When the gas-phase reaction P(NEt2)3 → P(NHEt)(NEt2)2 + C2H4 is calculated with r²SCAN-D4//PBE0-D3(BJ) (remark: not checked against measurements), the single-step barrier height in enthalpy at 298 K is 272.8 kJ mol⁻¹.
We ran B3LYP-D4/C-PCM with no outer waters on the monoanion [GeF$_4$(OH)(H$_2$O)]⁻ in water solution (S = 0 state in an octahedral environment) and found that its highest vibrational wavenumber in the harmonic approximation is 3800 1/cm.
We ran r²SCAN+rVV10 on the reaction SiH2Cl2(g) → SiH2Cl* + Cl* (dissociative adsorption) at two bonded surface atoms (bare Si and bare Si) on otherwise H-covered Si(110) (1.25 nm² cell) (remark: not checked against measurements) and found that its energy of adsorption before reaction, with negative values for bound states is -0.39 eV and its reaction energy relative to the separated reactants is -2.28 eV.
When a surface Cl atom (bonded to O of the adsorbate; 0.3 Å above the adsorbate-free surface's top heavy atom) beside reacted atomic O (turned into ClO (with Cl from the slab, on Si)) on (101) face of alpha-cristobalite (SiO$_2$) bearing 4.9 chlorine atoms per square nanometer (surface coverage 0.61 nm⁻²) is calculated with r²SCAN ΔSCF on r²SCAN+rVV10 geometries (remark: its lab check passed, but had no case like this; other products may be lower; less sure, as electrons probably drifted into a level that the hole pulls down), the binding energy E$_b$ of the chlorine 2p3/2 level with respect to the vacuum level of the surface without adsorbates (calibrated to one measured line) is 207.05 eV.
We ran r²SCAN+rVV10 on polar orthorhombic Hf$_{0.5}$Zr$_{0.5}$O$_2$ (space group 29) with a cation-site Ce fraction of 3.12% (no applied stress, one quasirandom Zr$_{16}$Hf$_{15}$CeO$_{64}$ supercell, single-domain homogeneous reversal by way of the T phase (P4_2/nmc)) (remark: not checked against measurements) and found that its ΔE$_{sw}$ (switching barrier) is 55.3 meV per formula unit, its end-point energy difference of the switching path (final minus initial) at fixed dopant arrangement is 0.1 meV per formula unit and its ferroelectric polarization P$_s$ along c, half of the total reversal 2P_s is 52.7 μC cm⁻².
When an O atom (neighbours Ga at 1.81 Å (which has 5 O), Zn at 1.93 Å (4 O), Zn at 1.96 Å (4 O); 3.48 Å from the defect) at an O vacancy holding one H (charge +1; as H on metal; the missing O was bonded to 1 Ga and 3 Zn; nearest metals Ga at 1.9 Å, Zn at 2.1 Å, Zn at 2.7 Å, Zn at 3.3 Å and Zn at 3.4 Å) in low-density amorphous InGaZnO$_4$ (5.53 g/cm³) is calculated with LAK ΔSCF on r²SCAN geometries (remark: not checked against measurements; a learned potential made the glass; without the cell's charged background, about 0.2 eV higher per unit of positive charge), the ΔBE(O 1s) relative to the O mean in the defect-free film is -0.82 eV.
We ran RPBE//r²SCAN+rVV10 on the reaction HCl(g) → Cl(surface) + 1/2 H2(g) on silver (111) surface, bare before adsorption, with 20.8 × 10¹⁴ Cl atoms/cm² adsorbed (surface unit cell of 0.86 nm²) (remark: r2SCAN+rVV10 missed its lab check; a rebuilt layer, which a real surface needn't reach) and found that its average reaction energy from zero to this coverage is 0.10 eV.
When the reaction SiH2CH3* → SiH* + CH4(g) (elimination from an adsorbed fragment; the group's CH3 leaves with one of its own H atoms) at two bonded surface atoms (Ge-SiH2CH3 and Ge-H) on otherwise H-terminated Si(110) (surface cell area 1.25 nm²) is calculated with r²SCAN+rVV10, the zero-point contribution to the forward activation energy, from the start of the path is -0.07 eV and the zero-point energy correction to the reaction energy to the separated products is -0.03 eV.
When the gas-phase dissociation GeMe3Br → GeMe2Br + CH3 is calculated with CCSD(T)//ωB97X-D3(BJ) (remark: not checked against measurements), the bond cleavage energy at 0 K is 3.44 eV.
We ran scalar-relativistic r²SCAN on a free pair of neutral technetium and iodine atoms (lowest electronic state found, unrestricted calculation) and found that its ⟨S²⟩ value at R = 1.4 Å is 0.00, its ⟨S²⟩ value at R = 1.5 Å is 2.01, its ⟨S²⟩ value at R = 1.6 Å is 2.01, its ⟨S²⟩ value at R = 1.8 Å is 6.03, its ⟨S²⟩ value at R = 2 Å is 6.04 and its ⟨S²⟩ value at R = 2.2 Å is 6.03.
When Sr-doped polar orthorhombic HfO$_2$ (Pca2₁) with Sr on 3.12% of cation sites and charge-compensating vacancies on 1.56% of O sites ((001) film, -1% biaxial strain, one Hf$_{31}$SrO$_{63}$ SQS, lowest-barrier unconstrained switching path found, 32 f.u.) is calculated with HSE06 on r²SCAN+rVV10 geometries, the computed energy gap (at the transition state) is 5.41 eV.
We ran r2SCAN on H$_{i}$ migration in Ti$_2$AlC (space group P6$_3$/mmc) (H adjacent to 1 Al and 2 Ti at the highest saddle for diffusion parallel to the (001) plane) (remark: rough, from a coarse k-mesh) and found that its relaxation volume ΔV$_{rel}$ is -0.1 Å^3.
When Co on Ge's site in alpha-GeTe (space group R3m) is calculated with r²SCAN+rVV10 with HSE06 band edges (remark: a charge may not be stable; this method missed its lab check), the lowest thermodynamically stable charge state is -3 e.
We ran HSE06 ΔSCF on r²SCAN geometries on a metal with a share of the trapped electrons at an O vacancy (charge 0) in amorphous oxide with a metal composition of In:Ga:Zn = 1:1:4 (remark: not checked against measurements; a learned potential made the glass; some sites include a lasting rearrangement of the glass) and found that its Ga 2p binding energy minus its mean value in the defect-free film (averaged over 8 Ga sites) is -0.32 eV, its lowest Ga 2p binding energy shift among 8 Ga sites with respect to the Ga average in the defect-free film is -0.66 eV, its Ga 2p binding energy minus its mean over Ga atoms in the defect-free film, highest of 8 sites where the atom in question is Ga is 0.00 eV and its 1σ spread of the Ga 2p core-level binding-energy shift over 8 sites where that atom is Ga is 0.19 eV.
When Ni-doped polar orthorhombic ZrO$_2$ (Pca2₁) with Ni on 6.25% of cation sites and charge-compensating vacancies on 3.12% of O sites (fully relaxed, one Zr$_{30}$Ni$_2$O$_{62}$ special quasirandom structure (SQS), single-domain, x_1 along the long axis and x_3 along P, with P referenced to fluorite) is calculated with PBEsol (remark: not checked against measurements), the C11 is 316 GPa, the C22 is 353 GPa, the C33 is 357 GPa, the C23 is 128 GPa, the C13 is 104 GPa and the C12 is 134 GPa.
When a C atom (in C12H30HfN3; bonded to 2 H, N and C; one of 6 alike) of the adsorbed product of the step N-H* + Hf(NEt2)4 → N-Hf(NEt2)3* + HNEt2 on β-Si$_3$N$_4$(0001) surface with 6.0 NH$_2$ and 6.0 NH groups per nm² (surface coverage 0.67 nm⁻²) is calculated with PBEsol ΔSCF on r²SCAN+rVV10 geometries (remark: not checked against measurements; the product may have lower forms), the core-level C 1s binding-energy shift (relative to C bonded to 2 H, N and C in gaseous Hf(NEt2)4) is -1.20 eV.